Simulation summary

Calculations on the reaction MoO2Br2(g) + 2 H2(g) + 2/3 NH3(g) → Mo(s) + 1/3 N2(g) + 2 HBr(g) + 2 H2O(g) with RPBE//rev-vdW-DF2 (remark: this method missed its lab check, putting depositions too far uphill) yield a ΔE_elec of reaction of 1.41 eV, a reaction free energy at 200 °C with each gas at 1 bar of 1.03 eV, a reaction free energy at 300 °C with each gas at 1 bar of 0.92 eV and a reaction free energy at 400 °C with each gas at 1 bar of 0.82 eV.

With rev-vdW-DF2, we obtain for the reaction Ru(C2H5)Cp(CO)2(g) + 19/2 O2(g) → Ru(s) + 7 CO2(g) + 2 CO(g) + 5 H2O(g) (remark: this method missed its lab check, putting depositions too far uphill) a ΔE_elec of reaction of -37.89 eV, a reaction free energy at 200 °C with each gas at 1 bar of -39.92 eV, a reaction free energy at 300 °C with each gas at 1 bar of -40.37 eV and a reaction free energy at 400 °C with each gas at 1 bar of -40.82 eV.